{"compound": "Ba2CaPbTi4O12", "space_group": "I4/mmm", "method": "PBEsol", "remark": "doubtful: the cell and its end members may not have kept one structure", "enthalpy of mixing ΔH_mix from the P4/mmm end members BaCaTi2O6 and BaPbTi2O6 [meV atom⁻¹]": 1.960}